Calculations on InSn$_{2}$ in Pnnm, No. 58 with DFT (r2SCAN) (remark: doubtful: it relaxed to a cell whose proportions differ from the given one's by over 8%) yield a cell volume per atom of 30.6 Å3/atom. With DFT (LDA), we obtain for CdAl4As4Te in R3m (remark: doubtful: it includes the strain energy of another functional's geometry) an E$_{form}$ of -0.41 eV atom⁻¹.